Relaxed structures from a DFT study of the gas-phase protolysis Sc(Me-amd)Cp2 + HCl → ScCp2Cl + HMe-amd; HMe-amd: N,N'-dimethylacetamidine, Me-amd: N,N'-dimethylacetamidinate

They can include metastable forms and fragments. Learned potentials proposed many of the starting structures.

The products' complex (14 C, 1 Cl, 20 H, 2 N and 1 Sc atoms, singlet), relaxed in ωB97X-D3(BJ):
38
pbc="F F F"
Sc 0.839 0.233 0.812
C -0.816 1.588 -3.64
H -1.747 2.177 -3.696
H -0.841 0.807 -4.418
H 0.021 2.261 -3.869
N -0.581 1.039 -2.32
C -1.357 0.163 -1.662
C -2.577 -0.371 -2.372
H -2.78 0.156 -3.31
H -3.462 -0.286 -1.727
H -2.439 -1.44 -2.6
N -1.038 -0.217 -0.455
C -1.898 -1.218 0.17
H -1.439 -1.56 1.106
H -2.894 -0.816 0.422
H -2.039 -2.109 -0.464
C 2.99 -0.606 -0.12
H 3.692 0.139 -0.49
C 1.962 -1.219 -0.871
H 1.744 -1.036 -1.924
C 1.249 -2.088 -0.006
H 0.403 -2.715 -0.286
C 1.817 -1.992 1.282
H 1.489 -2.529 2.171
C 2.895 -1.066 1.213
H 3.545 -0.771 2.037
C 1.115 1.691 2.79
H 2.001 2.326 2.81
C 1.022 0.37 3.281
H 1.816 -0.188 3.777
C -0.279 -0.114 2.997
H -0.664 -1.099 3.262
C -0.999 0.93 2.359
H -2.033 0.884 2.018
C -0.139 2.038 2.225
H -0.375 2.98 1.731
Cl 1.601 2.218 -0.441
H 0.196 1.438 -1.792

An intermediate (14 C, 1 Cl, 20 H, 2 N and 1 Sc atoms, singlet), relaxed in ωB97X-D3(BJ):
38
pbc="F F F"
Sc 0.747 0.19 0.449
C -1.045 1.465 -2.182
H -1.673 2.129 -1.571
H -1.596 1.147 -3.081
H -0.163 2.029 -2.515
N -0.577 0.308 -1.408
C -1.568 -0.505 -0.786
C -2.864 -0.763 -1.48
H -3.406 0.179 -1.654
H -3.509 -1.451 -0.92
H -2.609 -1.2 -2.461
N -1.148 -1.009 0.309
C -1.9 -1.985 1.078
H -1.37 -2.181 2.02
H -2.913 -1.626 1.319
H -1.982 -2.935 0.526
C 2.904 -0.718 1.137
H 3.338 -0.413 2.089
C 3.099 -0.073 -0.113
H 3.718 0.808 -0.288
C 2.372 -0.794 -1.095
H 2.293 -0.575 -2.161
C 1.716 -1.87 -0.454
H 1.062 -2.578 -0.962
C 2.04 -1.821 0.928
H 1.691 -2.514 1.696
C 1.52 2.183 1.658
H 2.574 2.454 1.594
C 0.94 1.319 2.622
H 1.467 0.82 3.436
C -0.447 1.232 2.351
H -1.174 0.641 2.91
C -0.723 2.032 1.218
H -1.701 2.165 0.756
C 0.493 2.619 0.788
H 0.617 3.285 -0.068
Cl -0.045 -1.611 -3.521
H -0.177 -0.382 -2.162

The reactants' complex (14 C, 1 Cl, 20 H, 2 N and 1 Sc atoms, singlet), relaxed in ωB97X-D3(BJ):
38
pbc="F F F"
Sc 0.707 0.118 0.46
C -0.754 1.339 -2.367
H -1.316 2.179 -1.919
H -1.314 0.981 -3.248
H 0.203 1.738 -2.733
N -0.477 0.277 -1.412
C -1.511 -0.385 -0.829
C -2.892 -0.359 -1.424
H -3.28 0.672 -1.422
H -3.593 -0.999 -0.876
H -2.844 -0.693 -2.472
N -1.171 -1.02 0.259
C -2.086 -1.844 1.017
H -1.533 -2.325 1.838
H -2.908 -1.259 1.467
H -2.529 -2.647 0.405
C 1.719 -1.998 -0.309
H 1.081 -2.715 -0.825
C 1.936 -1.919 1.09
H 1.505 -2.58 1.844
C 2.804 -0.829 1.338
H 3.164 -0.504 2.314
C 3.109 -0.221 0.093
H 3.753 0.646 -0.056
C 2.446 -0.954 -0.924
H 2.471 -0.745 -1.993
C 0.726 1.277 2.636
H 1.09 0.741 3.513
C -0.617 1.323 2.184
H -1.465 0.815 2.643
C -0.659 2.125 1.021
H -1.547 2.344 0.429
C 0.657 2.58 0.751
H 0.958 3.212 -0.086
C 1.51 2.066 1.755
H 2.584 2.232 1.83
Cl 0.106 -1.78 -3.507
H -0.032 -0.894 -2.486
